{"formula": "amorphous gallium-zinc oxide (1:2 Ga:Zn)", "case": "O atom (bonded to 2 Ga and 1 Zn at 1.89 to 1.97 Å), quenched structure 5, no defects", "xc": "r2SCAN", "remark": "such values missed their lab check; a learned potential made the glass", "nuclear quadrupole coupling constant C_Q of ¹⁷O [MHz]": 4.19, "asymmetry parameter η of the electric field gradient tensor": 0.50}
{"formula": "amorphous indium-gallium oxide (1:1 In:Ga)", "case": "O atom (bonded to 2 In and 1 Ga at 1.83 to 2.17 Å), quenched structure 6, no defects", "xc": "HSE06 on r2SCAN geometries", "remark": "such values missed their lab check; a learned potential made the glass", "nuclear quadrupole coupling constant C_Q of ¹⁷O [MHz]": 5.37}
{"formula": "amorphous In-Ga-Zn oxide (In:Ga:Zn = 1:1:4)", "case": "O atom (bonded to 1 In and 3 Zn; 3.07 Å from the defect) at an O vacancy with one H 3.0 Å away (charge -1; as H on metal; the missing O was bonded to 1 In and 2 Zn; the metals nearest to the vacant site are In at 1.5 Å, Zn at 1.7 Å, Zn at 2.6 Å, Ga at 3.1 Å and Zn at 3.1 Å)", "xc": "r2SCAN", "remark": "such values missed their lab check; a learned potential made the glass; metals trap two of the electrons, and in HSE06 such forms are almost never as stable as charge +1", "nuclear quadrupole coupling constant C_Q of ¹⁷O [MHz]": 3.51, "asymmetry parameter η of the electric field gradient tensor": 0.56}
{"formula": "Ga2O3 (amorphous)", "case": "O atom (bonded to 3 Ga; 2.86 Å from the defect) at interstitial H (charge -1; as H on metal; nearest metals Ga at 1.6 Å, Ga at 1.9 Å, Ga at 2.9 Å, Ga at 3.0 Å and Ga at 3.4 Å)", "xc": "HSE06 on r2SCAN geometries", "remark": "such values missed their lab check; a learned potential made the glass; usually not the lowest form at this charge; includes a lasting rearrangement of the glass", "nuclear quadrupole coupling constant C_Q of ¹⁷O [MHz]": 5.20}
{"formula": "In-Ga-Zn oxide (amorphous, 1:4:1 metal atomic ratio)", "case": "O atom (bonded to 3 Ga; 2.34 Å from the defect) at an O vacancy (charge 0; the missing O was bonded to 3 Ga; nearest metals Ga at 1.5 Å, Ga at 1.7 Å, Ga at 2.5 Å, Ga at 3.3 Å and Ga at 3.5 Å)", "xc": "LAK on r2SCAN geometries", "remark": "such values missed their lab check; a learned potential made the glass", "nuclear quadrupole coupling constant C_Q of ¹⁷O [MHz]": 4.33}
{"formula": "amorphous In-Zn oxide (In:Zn = 1:5)", "case": "O atom (bonded to 4 Zn at 1.84 to 2.21 Å), defect-free, quenched sample 6", "xc": "HSE06 on r2SCAN geometries", "remark": "such values missed their lab check; a learned potential made the glass", "nuclear quadrupole coupling constant C_Q of ¹⁷O [MHz]": 3.03}
{"formula": "amorphous indium-zinc oxide (5:1 In:Zn)", "case": "O atom (bonded to 3 In and 1 Zn; 3.87 Å from the defect) at an O vacancy (charge +2; the missing O was bonded to 4 In; nearest metals In at 1.8 Å, In at 2.4 Å, In at 2.9 Å, In at 3.0 Å and Zn at 3.2 Å)", "xc": "LAK on r2SCAN geometries", "remark": "such values missed their lab check; a learned potential made the glass", "nuclear quadrupole coupling constant C_Q of ¹⁷O [MHz]": 1.92}
{"formula": "amorphous In-Ga-Zn oxide (In:Ga:Zn = 1:2:1)", "case": "O atom (bonded to 1 In, 2 Ga and 1 Zn at 1.90 to 2.19 Å), defect-free, quenched sample 8", "xc": "HSE06 on r2SCAN geometries", "remark": "such values missed their lab check; a learned potential made the glass", "nuclear quadrupole coupling constant C_Q of ¹⁷O [MHz]": -1.21}
{"formula": "amorphous indium-zinc oxide (2:1 In:Zn)", "case": "O atom (bonded to 1 In and 2 Zn; 1.97 Å from the defect) at interstitial H (charge +1; as a hydroxyl; nearest metals Zn at 2.4 Å, In at 2.5 Å, Zn at 2.5 Å, In at 2.9 Å and Zn at 3.1 Å)", "xc": "LAK on r2SCAN geometries", "remark": "such values missed their lab check; a learned potential made the glass", "nuclear quadrupole coupling constant C_Q of ¹⁷O [MHz]": 3.90}
{"formula": "amorphous In-Ga-Zn oxide (In:Ga:Zn = 5:1:6)", "case": "O atom (neighbours Ga at 1.87 Å (which has 4 O), Zn at 2.01 Å (4 O), Zn at 2.01 Å (3 O), Zn at 2.02 Å (4 O); 2.73 Å from the defect) at interstitial H (charge -1; as H on metal; nearest metals Zn at 1.6 Å, In at 2.6 Å, Zn at 2.7 Å, Ga at 3.1 Å and Zn at 3.1 Å)", "xc": "r2SCAN", "remark": "such values missed their lab check; a learned potential made the glass; usually not the lowest form at this charge; includes a lasting rearrangement of the glass", "nuclear quadrupole coupling constant C_Q of ¹⁷O [MHz]": -3.20, "asymmetry parameter η of the electric field gradient tensor": 0.49}
{"formula": "amorphous In-Ga-Zn oxide (In:Ga:Zn = 3:1:1)", "case": "O atom (bonded to 2 In and 1 Ga; 3.98 Å from the defect) at interstitial H (charge -1; as a hydroxyl; nearest metals Ga at 2.6 Å, Ga at 2.7 Å, In at 2.7 Å, In at 2.8 Å and In at 3.2 Å)", "xc": "LAK on r2SCAN geometries", "remark": "such values missed their lab check; a learned potential made the glass; metals trap two of the electrons, and in HSE06 such forms are almost never as stable as charge +1", "nuclear quadrupole coupling constant C_Q of ¹⁷O [MHz]": 5.50}
{"formula": "amorphous In-Ga oxide (In:Ga = 1:5)", "case": "O atom (bonded to 3 Ga; 3.98 Å from the defect) at interstitial H (charge +1; as a hydroxyl; nearest metals Ga at 2.4 Å, Ga at 2.5 Å, In at 2.5 Å, Ga at 2.7 Å and Ga at 3.3 Å)", "xc": "LAK on r2SCAN geometries", "remark": "such values missed their lab check; a learned potential made the glass", "nuclear quadrupole coupling constant C_Q of ¹⁷O [MHz]": 4.35}
{"formula": "amorphous indium-gallium oxide (1:2 In:Ga)", "case": "O atom (bonded to 2 In and 1 Ga; 3.97 Å from the defect) at an O vacancy (charge +2; the missing O was bonded to 1 In and 2 Ga; nearest metals Ga at 2.1 Å, In at 2.1 Å, Ga at 2.2 Å, Ga at 2.6 Å and Ga at 3.4 Å)", "xc": "HSE06 on r2SCAN geometries", "remark": "such values missed their lab check; a learned potential made the glass", "nuclear quadrupole coupling constant C_Q of ¹⁷O [MHz]": 5.61}
{"formula": "In-Ga-Zn oxide (amorphous, 4:1:1 metal atomic ratio)", "case": "O atom (bonded to 1 In and 2 Zn; 3.82 Å from the defect) at interstitial H (charge +1; as a hydroxyl; nearest metals In at 2.5 Å, In at 2.5 Å, In at 2.8 Å, In at 3.0 Å and In at 3.3 Å)", "xc": "r2SCAN", "remark": "such values missed their lab check; a learned potential made the glass", "nuclear quadrupole coupling constant C_Q of ¹⁷O [MHz]": 5.53, "asymmetry parameter η of the electric field gradient tensor": 0.12}
{"formula": "In-Ga-Zn oxide (amorphous, 3:2:1 metal atomic ratio)", "case": "O atom (bonded to 1 In, 1 Ga and 1 Zn; 3.46 Å from the defect) at interstitial H (charge -1; as H on metal; nearest metals Ga at 1.5 Å, In at 2.3 Å, Ga at 3.4 Å, Ga at 3.7 Å and Zn at 3.8 Å)", "xc": "r2SCAN", "remark": "such values missed their lab check; a learned potential made the glass; usually not the lowest form at this charge; includes a lasting rearrangement of the glass", "nuclear quadrupole coupling constant C_Q of ¹⁷O [MHz]": 6.13, "asymmetry parameter η of the electric field gradient tensor": 0.26}
{"formula": "amorphous gallium-zinc oxide (2:1 Ga:Zn)", "case": "O atom (bonded to 2 Ga and 1 Zn; 1.69 Å from the defect) at an O vacancy (charge +2; the missing O was bonded to 2 Ga and 1 Zn; nearest metals Ga at 2.0 Å, Ga at 2.4 Å, Zn at 2.9 Å, Ga at 3.0 Å and Zn at 3.7 Å)", "xc": "LAK on r2SCAN geometries", "remark": "such values missed their lab check; a learned potential made the glass; includes a lasting rearrangement of the glass", "nuclear quadrupole coupling constant C_Q of ¹⁷O [MHz]": -6.14}
{"formula": "In-Ga-Zn oxide (amorphous, 10:1:1 metal atomic ratio)", "case": "O atom (bonded to 4 In; 2.94 Å from the defect) at an O vacancy (charge 0; the missing O was bonded to 4 In; nearest metals In at 1.7 Å, In at 2.0 Å, In at 2.5 Å, In at 2.9 Å and Zn at 3.7 Å)", "xc": "LAK on r2SCAN geometries", "remark": "such values missed their lab check; a learned potential made the glass", "nuclear quadrupole coupling constant C_Q of ¹⁷O [MHz]": -1.94}
{"formula": "amorphous In-Ga-Zn oxide (In:Ga:Zn = 3:1:2)", "case": "O atom (bonded to 1 In, 1 Ga and 1 Zn; 3.88 Å from the defect) at an O vacancy (charge +2; the missing O was bonded to 3 In; nearest metals In at 2.5 Å, In at 2.6 Å, In at 3.0 Å, Zn at 3.2 Å and Zn at 3.4 Å)", "xc": "LAK on r2SCAN geometries", "remark": "such values missed their lab check; a learned potential made the glass", "nuclear quadrupole coupling constant C_Q of ¹⁷O [MHz]": 3.38}
{"formula": "In-Ga-Zn oxide (amorphous, 2:3:1 metal atomic ratio)", "case": "O atom (bonded to 3 In and 1 Zn at 2.09 to 2.24 Å), quenched structure 7, no defects", "xc": "HSE06 on r2SCAN geometries", "remark": "such values missed their lab check; a learned potential made the glass", "nuclear quadrupole coupling constant C_Q of ¹⁷O [MHz]": -4.05}
{"formula": "amorphous In-Ga oxide (In:Ga = 3:1)", "case": "O atom (bonded to 4 In; 2.60 Å from the defect) at interstitial H (charge -1; as H on metal; nearest metals In at 1.9 Å, In at 1.9 Å, In at 2.4 Å, In at 3.1 Å and In at 3.2 Å)", "xc": "LAK on r2SCAN geometries", "remark": "such values missed their lab check; a learned potential made the glass; usually not the lowest form at this charge", "nuclear quadrupole coupling constant C_Q of ¹⁷O [MHz]": -2.39}
{"formula": "amorphous In-Ga-Zn oxide (In:Ga:Zn = 2:1:3)", "case": "O atom (bonded to 2 In and 1 Zn; to 1 In, 1 Ga and 1 Zn without the defect; 2.88 Å from the defect) at an O vacancy (charge +2; the missing O was bonded to 1 Ga and 2 Zn; nearest metals Zn at 2.0 Å, Ga at 2.4 Å, Zn at 2.7 Å, Zn at 2.8 Å and Ga at 3.3 Å)", "xc": "LAK on r2SCAN geometries", "remark": "such values missed their lab check; a learned potential made the glass; includes a lasting rearrangement of the glass", "nuclear quadrupole coupling constant C_Q of ¹⁷O [MHz]": 4.93}
{"formula": "In2O3 (amorphous)", "case": "O atom (bonded to 4 In at 2.10 to 2.37 Å), quenched structure 5, no defects", "xc": "r2SCAN", "remark": "such values missed their lab check; a learned potential made the glass", "nuclear quadrupole coupling constant C_Q of ¹⁷O [MHz]": 1.83, "asymmetry parameter η of the electric field gradient tensor": 0.68}
{"formula": "amorphous InGaZnO4", "case": "O atom (bonded to 2 Ga and 1 Zn; 3.20 Å from the defect) at an O vacancy with one H 2.2 Å away (charge -1; as H on metal; the missing O was bonded to 1 Ga and 2 Zn; the metals nearest to the vacant site are Zn at 1.6 Å, Ga at 1.7 Å, Zn at 1.7 Å, Zn at 2.7 Å and Zn at 3.3 Å)", "xc": "r2SCAN", "remark": "such values missed their lab check; a learned potential made the glass; it may ionize in a larger cell; metals trap two of the electrons, and in HSE06 such forms are almost never as stable as charge +1", "nuclear quadrupole coupling constant C_Q of ¹⁷O [MHz]": 5.10, "asymmetry parameter η of the electric field gradient tensor": 0.55}
{"formula": "In-Ga-Zn oxide (amorphous, 1:3:6 metal atomic ratio)", "case": "O atom (bonded to 2 Ga and 1 Zn; 2.79 Å from the defect) at interstitial H (charge -1; as a hydroxyl; nearest metals Zn at 2.5 Å, Ga at 2.5 Å, Zn at 2.5 Å, Ga at 2.7 Å and Zn at 3.0 Å)", "xc": "LAK on r2SCAN geometries", "remark": "such values missed their lab check; a learned potential made the glass; metals trap two of the electrons, and in HSE06 such forms are almost never as stable as charge +1; includes a lasting rearrangement of the glass", "nuclear quadrupole coupling constant C_Q of ¹⁷O [MHz]": 3.69}
{"formula": "amorphous gallium-zinc oxide (1:1 Ga:Zn)", "case": "O atom (bonded to 1 Ga and 3 Zn; to 1 Ga and 2 Zn without the defect; 3.02 Å from the defect) at interstitial H (charge -1; as H on metal; nearest metals Zn at 1.7 Å, Zn at 1.7 Å, Zn at 2.8 Å, Zn at 3.1 Å and Ga at 3.2 Å)", "xc": "r2SCAN", "remark": "such values missed their lab check; a learned potential made the glass; usually not the lowest form at this charge; the sign means little, as η is near 1", "nuclear quadrupole coupling constant C_Q of ¹⁷O [MHz]": -3.02, "asymmetry parameter η of the electric field gradient tensor": 0.98}
{"formula": "amorphous gallium-zinc oxide (1:5 Ga:Zn)", "case": "O atom (bonded to 1 Ga and 2 Zn; to 1 Ga and 3 Zn without the defect; 3.38 Å from the defect) at interstitial H (charge +1; as a hydroxyl; nearest metals Zn at 2.5 Å, Zn at 2.5 Å, Ga at 2.7 Å, Zn at 2.9 Å and Zn at 3.3 Å)", "xc": "HSE06 on r2SCAN geometries", "remark": "such values missed their lab check; a learned potential made the glass", "nuclear quadrupole coupling constant C_Q of ¹⁷O [MHz]": 4.94}
{"formula": "amorphous In-Ga-Zn oxide (In:Ga:Zn = 4:2:3)", "case": "O atom (bonded to 4 In; 3.99 Å from the defect) at an O vacancy with one H 2.2 Å away (charge -1; as H on metal; the missing O was bonded to 1 In, 1 Ga and 2 Zn; the metals nearest to the vacant site are Zn at 1.4 Å, Ga at 1.5 Å, Zn at 2.0 Å, In at 2.4 Å and Zn at 3.4 Å)", "xc": "LAK on r2SCAN geometries", "remark": "such values missed their lab check; a learned potential made the glass; it may ionize in a larger cell; metals trap two of the electrons, and in HSE06 such forms are almost never as stable as charge +1", "nuclear quadrupole coupling constant C_Q of ¹⁷O [MHz]": 2.02}
{"formula": "amorphous indium-zinc oxide (1:2 In:Zn)", "case": "O atom (bonded to 1 In and 3 Zn; 3.17 Å from the defect) at an O vacancy holding one H (charge +1; as H on metal; the missing O was bonded to 2 In and 1 Zn; nearest metals Zn at 1.8 Å, In at 2.0 Å, In at 2.3 Å, In at 3.2 Å and Zn at 3.5 Å)", "xc": "LAK on r2SCAN geometries", "remark": "such values missed their lab check; a learned potential made the glass", "nuclear quadrupole coupling constant C_Q of ¹⁷O [MHz]": 2.73}
{"formula": "In-Ga-Zn oxide (amorphous, 2:1:2 metal atomic ratio)", "case": "O atom (bonded to 3 In and 1 Zn at 1.97 to 2.23 Å), quenched structure 6, no defects", "xc": "HSE06 on r2SCAN geometries", "remark": "such values missed their lab check; a learned potential made the glass; the sign means little, as η is near 1", "nuclear quadrupole coupling constant C_Q of ¹⁷O [MHz]": -1.96}
{"formula": "amorphous indium-gallium oxide (2:1 In:Ga)", "case": "O atom (bonded to 3 In and 1 Ga; 2.72 Å from the defect) at an O vacancy (charge +2; the missing O was bonded to 3 In; nearest metals In at 2.2 Å, In at 2.3 Å, In at 2.5 Å, In at 3.4 Å and In at 3.4 Å)", "xc": "r2SCAN", "remark": "such values missed their lab check; a learned potential made the glass", "nuclear quadrupole coupling constant C_Q of ¹⁷O [MHz]": -2.53, "asymmetry parameter η of the electric field gradient tensor": 0.44}
{"formula": "In-Ga-Zn oxide (amorphous, 1:3:2 metal atomic ratio)", "case": "O atom (bonded to 1 Ga and 2 Zn; 3.39 Å from the defect) at an O vacancy (charge 0; the missing O was bonded to 3 Ga; nearest metals Ga at 1.6 Å, Ga at 2.5 Å, Zn at 2.6 Å, Ga at 2.6 Å and Ga at 3.3 Å)", "xc": "LAK on r2SCAN geometries", "remark": "such values missed their lab check; a learned potential made the glass", "nuclear quadrupole coupling constant C_Q of ¹⁷O [MHz]": 5.06}